Compound & Space group & Case & Method & Remark & Result \\
\hline
cubic ScP & No. 221 & - & PBEsol & doubtful & average electron speed at the Fermi level 3.084 10⁵ m/s \\
orthorhombic HfSi₂O₆ & No. 21 & under an applied pressure of 10 GPa & r²SCAN & doubtful & hole effective mass m_h* harmonically averaged over directions 1.609 mₑ \\
trigonal Y₃As₂Bi & No. 164 & P3m1 ordering, 33% unlike pairs & MS-PBEl & doubtful: a label or description may not fit the structure that was computed & density of states N(E) averaged over approximately E_F ± 0.4 eV 0.178 states/eV per atom \\
tetragonal Nb₃Al₂ & No. 127 & - & PET-MAD-S 1.6 (machine-learned potential) & - & Voigt–Reuss–Hill shear modulus 91.95 GPa; polycrystalline Young's modulus (Hill) 228.0 GPa; elastic constant C11 250.4 GPa; elastic constant C12 89.97 GPa; elastic constant C13 104.1 GPa; elastic constant C33 217.7 GPa \\
trigonal Ta₂WMoCo₈ & No. 156 & - & PBEsol & - & elastic constant C13 180.9 GPa; elastic constant C33 495.4 GPa; elastic constant C44 93.65 GPa; largest atomic spin magnetic moment 0.129 μ_B; Poisson's ratio (Hill) 0.309; v_L (polycrystal) 5.946 km s⁻¹ \\
monoclinic Pb₇S₅Se₂ & No. 12 & +3% biaxial strain parallel to (001) & HSE06 & - & calculated min. direct gap 0.925 eV; strain energy 13.92 meV/atom; mean in-plane stress σ_∥ (positive = tensile) 2.630 GPa \\
tetragonal Pb₂Mg₂SeTe₃ & No. 115 & - & PBEsol & - & hole effective mass m_h* harmonically averaged over directions 0.610 mₑ \\
tetragonal ordered GaP₀.₇₅As₀.₂₅ & No. 121 & lattice fixed to that of Ga₄P₃Sb & PBEsol & - & calculated min. direct gap 0.983 eV \\
cubic CoCu & No. 221 & - & MS-B86bl & - & density of states N(E) averaged over approximately E_F ± 0.2 eV 0.910 states/eV per atom; average electron speed at the Fermi level 3.454 10⁵ m/s; spin polarization near E_F -63.60 %; largest atomic spin magnetic moment 1.730 μ_B \\
Ti4Mo & R-3m & - & EAM (force field) & - & bulk modulus 126 GPa \\
orthorhombic Cd₂Zn₃S₂Se₃ & No. 44 & - & PBEsol & - & volume 23.2 Å³/atom \\
rhombohedral LaInS₂ & No. 166 & under an applied pressure of 0.5 GPa & HSE06 & - & lattice parameter a 4.230 Å; unit-cell parameter c 22.23 Å; density 4.597 g/cm3; ⟨d_NN⟩ 2.982 Å; distance from indium to the closest atom in its first coordination shell 3.262 Å; longest In–X distance (X = first-shell neighbor) 3.262 Å \\
orthorhombic MgCa₂ZnO₄ & No. 25 & - & HSE06+D3(BJ) & doubtful: it includes the strain energy of another functional's geometry & heat of formation -2.49 eV atom⁻¹ \\
rhombohedral Pb₇Se₃Te₄ & No. 166 & - & GFN1-xTB (tight binding) & - & volume 28.2 Å³/atom \\
Al6Se5S & P3m1 & - & PBEsol+D3 & - & hole effective mass m_h* harmonically averaged over directions 0.597 mₑ \\
monoclinic C₆H₆S₆ & No. 14 & under an applied pressure of 3 GPa & TASK & - & hole effective mass m_h* harmonically averaged over directions 4.002 mₑ \\